First-principles data

When H2 adsorbed on amorphous MoO3 with 4.1 OH per nm² (a model of molybdenum's native oxide), carrying the product of O-H* + Ru(EtCp)(dmpd) → O-Ru(EtCp)* + Hdmpd (1.46 nm² cell) is calculated with transition-state theory on HSE06-D3(BJ)//r2SCAN+rVV10 (remark: not checked against measurements; one patch of a glass that a learned potential made; the precursor's own reaction is doubtful), the kB T² d ln k_des/dT for molecular desorption at 250 °C is 0.03 eV, the log10(k_des/s⁻¹) for molecular desorption at 150 °C is 12.1, the log10(k_des/s⁻¹) for molecular desorption at 250 °C is 12.2, the log10(k_des/s⁻¹) for molecular desorption at 350 °C is 12.2 and the log10(k_des/s⁻¹) for molecular desorption at 450 °C is 12.2.

When tricarbonyl(trimethylenemethane)ruthenium adsorbed on a full inhibitor layer of phenylphosphonic acid (bound by PhPO3H2 + OH* → PC6H6O3* + H2O; 3.4 per nm²), less one molecule per cell, on non-crystalline SiO2 with 4.1 surface OH groups per square nanometer (1.45 nm² cell) is calculated with transition-state theory on rev-vdW-DF2//r2SCAN+rVV10 (remark: not checked against measurements; one patch of a glass that a learned potential made; the slab has a lower form; with estimated vibrations), the kB T² d ln k_des/dT for molecular desorption at 250 °C is 0.63 eV, the log10(k_des/s⁻¹) for molecular desorption at 150 °C is 10.1, the log10(k_des/s⁻¹) for molecular desorption at 250 °C is 11.5 and the log10(k_des/s⁻¹) for molecular desorption at 350 °C is 12.5.

We ran transition-state theory on ωB97M-V//r2SCAN+rVV10 on WOCl4 adsorbed on a full inhibitor layer of (dimethylamino)trimethylsilane (bound by SiMe3(NMe2) + H* → SiC3H9* + C2H7N; 2.7 per nm²), less one molecule per cell, on non-crystalline Al2O3 with 7.2 surface OH groups per square nanometer (1.11 nm² cell) (remark: not checked against measurements; one patch of a glass that a learned potential made; the adsorbed precursor has a lower state, perhaps behind a barrier; the slab has a lower form; with estimated vibrations) and found that its kB T² d ln k_des/dT for molecular desorption at 400 °C is 1.43 eV, its log10(k_des/s⁻¹) for molecular desorption at 250 °C is 3.9, its log10(k_des/s⁻¹) for molecular desorption at 400 °C is 7.0 and its log10(k_des/s⁻¹) for molecular desorption at 550 °C is 8.9.

We ran transition-state theory on optB88-vdW//r2SCAN+rVV10 on tetrakis(dimethylamido)hafnium adsorbed on a full inhibitor layer of 3-hexyne (bound by hexyne → C6H9* + ½ H2; 3.2 per nm²) on clean distorted cubic-phase TaN(100) (1.54 nm² cell) (remark: not checked against measurements; its electronic state is in doubt; the ideal slab's distortion is peculiar to this cell; with estimated vibrations) and found that its kB T² d ln k_des/dT for molecular desorption at 250 °C is 0.89 eV, its log10(k_des/s⁻¹) for molecular desorption at 150 °C is 8.4, its log10(k_des/s⁻¹) for molecular desorption at 250 °C is 10.5 and its log10(k_des/s⁻¹) for molecular desorption at 350 °C is 11.9.

We ran transition-state theory on optB88-vdW//r2SCAN+rVV10 on HfCl4 adsorbed on a full inhibitor layer of CF3C2H4SH (bound by CF3C2H4SH + OH* → C3H4SF3* + H2O; 3.3 per nm²), less one molecule per cell, on non-crystalline HfO2 with 6.7 surface OH groups per square nanometer (1.19 nm² cell) (remark: not checked against measurements; one patch of a glass that a learned potential made; with estimated vibrations) and found that its kB T² d ln k_des/dT for molecular desorption at 250 °C is 1.54 eV, its log10(k_des/s⁻¹) for molecular desorption at 150 °C is -1.1, its log10(k_des/s⁻¹) for molecular desorption at 250 °C is 2.4 and its log10(k_des/s⁻¹) for molecular desorption at 350 °C is 4.8.

When H2 adsorbed on a full inhibitor layer of trimethylamine (bound by NMe3 → C3H8N* + ½ H2; 3.3 per nm²) on clean molybdenum (110) surface (1.54 nm² cell) is calculated with transition-state theory on rev-vdW-DF2//r2SCAN+rVV10 (remark: r2SCAN+rVV10 missed its lab check on layers' densities and losses), the kB T² d ln k_des/dT for molecular desorption at 250 °C is 0.02 eV, the log10(k_des/s⁻¹) for molecular desorption at 150 °C is 12.8, the log10(k_des/s⁻¹) for molecular desorption at 250 °C is 12.8, the log10(k_des/s⁻¹) for molecular desorption at 350 °C is 12.8 and the log10(k_des/s⁻¹) for molecular desorption at 450 °C is 12.8.

We ran transition-state theory on optB88-vdW//r2SCAN+rVV10 on H2 adsorbed on β-Si3N4(0001) with 6.0 OH and 6.0 NH per nm², carrying the product of O-H* + Mo(C6H6)2 → O-Mo(C6H6)(C6H6·H)* (1.50 nm² cell) (remark: not checked against measurements; the slab has a lower form) and found that its kB T² d ln k_des/dT for molecular desorption at 250 °C is 0.02 eV, its log10(k_des/s⁻¹) for molecular desorption at 150 °C is 12.6, its log10(k_des/s⁻¹) for molecular desorption at 250 °C is 12.6, its log10(k_des/s⁻¹) for molecular desorption at 350 °C is 12.6 and its log10(k_des/s⁻¹) for molecular desorption at 450 °C is 12.6.

When WOCl4 adsorbed on a full inhibitor layer of aniline (bound by aniline → C6H6N* + ½ H2; 4.5 per nm²), less one molecule per cell, on clean (100) surface of TiN (1.78 nm² cell) is calculated with transition-state theory on r2SCAN+rVV10 (remark: not checked against measurements; with estimated vibrations), the kB T² d ln k_des/dT for molecular desorption at 400 °C is 3.48 eV, the log10(ν_des / s⁻¹) for desorption of the intact molecule at 400 °C is 18.8, the log10(k_des/s⁻¹) for molecular desorption at 250 °C is -14.8, the log10(k_des/s⁻¹) for molecular desorption at 400 °C is -7.3 and the log10(k_des/s⁻¹) for molecular desorption at 550 °C is -2.6.

When tetrakis(dimethylamido)hafnium adsorbed on a full inhibitor layer of (dimethylamino)trimethylsilane (bound by SiMe3(NMe2) → SiC5H14N* + ½ H2; 2.2 per nm²) on clean ruthenium (10-10) surface (0.92 nm² cell) is calculated with transition-state theory on rev-vdW-DF2//r2SCAN+rVV10 (remark: not checked against measurements; crowded by its periodic images; its electronic state is in doubt; r2SCAN+rVV10's magnetism here may be an artefact; the inhibitors move aside, over an unknown barrier; with estimated vibrations), the kB T² d ln k_des/dT for molecular desorption at 250 °C is 0.81 eV, the log10(k_des/s⁻¹) for molecular desorption at 150 °C is 9.4, the log10(k_des/s⁻¹) for molecular desorption at 250 °C is 11.2 and the log10(k_des/s⁻¹) for molecular desorption at 350 °C is 12.5.

When MoO2Cl2 adsorbed on a full inhibitor layer of butylphosphonic acid (bound by BuPO3H2 + OH* → PC4H10O3* + H2O; 1.4 per nm²), less one molecule per cell, on amorphous WO3 with 4.1 OH/nm² (model of the native oxide on W) (1.46 nm² cell) is calculated with transition-state theory on rev-vdW-DF2//r2SCAN+rVV10 (remark: not checked against measurements; one patch of a glass that a learned potential made; with estimated vibrations), the kB T² d ln k_des/dT for molecular desorption at 400 °C is 0.66 eV, the log10(k_des/s⁻¹) for molecular desorption at 250 °C is 11.5 and the log10(k_des/s⁻¹) for molecular desorption at 400 °C is 12.9.

We ran transition-state theory on rev-vdW-DF2//r2SCAN+rVV10 on MoOCl4 adsorbed on a full inhibitor layer of aniline (bound by aniline → C6H6N* + ½ H2; 2.7 per nm²), less one molecule per cell, on clean tungsten (110) surface (1.48 nm² cell) (remark: not checked against measurements; its electronic state is in doubt; with estimated vibrations) and found that its kB T² d ln k_des/dT for molecular desorption at 400 °C is 5.37 eV, its log10(k_des/s⁻¹) for molecular desorption at 250 °C is -33.8, its log10(k_des/s⁻¹) for molecular desorption at 400 °C is -22.3 and its log10(k_des/s⁻¹) for molecular desorption at 550 °C is -15.0.

We ran transition-state theory on rev-vdW-DF2//r2SCAN+rVV10 on tetraisopropoxohafnium adsorbed on clean cobalt (0001) surface (1.47 nm² cell) (remark: this method missed its lab check on desorption) and found that its kB T² d ln k_des/dT for molecular desorption at 250 °C is 1.92 eV, its log10(k_des/s⁻¹) for molecular desorption at 150 °C is -1.1, its log10(k_des/s⁻¹) for molecular desorption at 250 °C is 3.3, its log10(k_des/s⁻¹) for molecular desorption at 350 °C is 6.2 and its log10(k_des/s⁻¹) for molecular desorption at 450 °C is 8.3.

When tricarbonyl(2,3-dimethylbutadiene)ruthenium adsorbed on hydroxylated h-La2O3(0001) with 10.0 OH nm⁻² (1.20 nm² cell) is calculated with transition-state theory on r2SCAN+rVV10 (remark: not checked against measurements; the slab has a lower form; the surface has many forms, and lower ones may exist), the kB T² d ln k_des/dT for molecular desorption at 250 °C is 0.74 eV, the log10(ν_des / s⁻¹) for desorption of the intact molecule at 250 °C is 18.0, the log10(k_des/s⁻¹) for molecular desorption at 150 °C is 9.2, the log10(k_des/s⁻¹) for molecular desorption at 250 °C is 10.9, the log10(k_des/s⁻¹) for molecular desorption at 350 °C is 12.0 and the log10(k_des/s⁻¹) for molecular desorption at 450 °C is 12.8.

We ran transition-state theory on HSE06-D3(BJ)//r2SCAN+rVV10 on tetrakis(ethylmethylamido)hafnium adsorbed on non-crystalline InGaZnO4 with 6.9 surface OH groups per square nanometer (2.33 nm² cell) (remark: not checked against measurements; includes a rearrangement of the surface; one patch of a glass that a learned potential made; the adsorbed molecule has a nearly broken bond; the slab has a lower form) and found that its kB T² d ln k_des/dT for molecular desorption at 250 °C is 2.42 eV, its log10(k_des/s⁻¹) for molecular desorption at 150 °C is -6.5, its log10(k_des/s⁻¹) for molecular desorption at 250 °C is -1.0, its log10(k_des/s⁻¹) for molecular desorption at 350 °C is 2.7 and its log10(k_des/s⁻¹) for molecular desorption at 450 °C is 5.4.

When Mo(CO)6 adsorbed on bare TiC(100) (1.21 nm² cell) is calculated with transition-state theory on r2SCAN+rVV10 (remark: not checked against measurements), the kB T² d ln k_des/dT for molecular desorption at 250 °C is 1.44 eV, the log10(ν_des / s⁻¹) for desorption of the intact molecule at 250 °C is 20.1, the log10(k_des/s⁻¹) for molecular desorption at 150 °C is 2.9, the log10(k_des/s⁻¹) for molecular desorption at 250 °C is 6.2, the log10(k_des/s⁻¹) for molecular desorption at 350 °C is 8.4 and the log10(k_des/s⁻¹) for molecular desorption at 450 °C is 10.0.

When HfCl4 adsorbed on a full inhibitor layer of aniline (bound by aniline → C6H6N* + H*; 1.7 per nm²), less one molecule per cell, on clean (110) surface of RuO2 (1.18 nm² cell) is calculated with transition-state theory on rev-vdW-DF2//r2SCAN+rVV10 (remark: not checked against measurements; its electronic state is in doubt; r2SCAN+rVV10's magnetism here may be an artefact; with estimated vibrations), the kB T² d ln k_des/dT for molecular desorption at 250 °C is 3.13 eV, the log10(k_des/s⁻¹) for molecular desorption at 150 °C is -19.0, the log10(k_des/s⁻¹) for molecular desorption at 250 °C is -11.9 and the log10(k_des/s⁻¹) for molecular desorption at 350 °C is -7.1.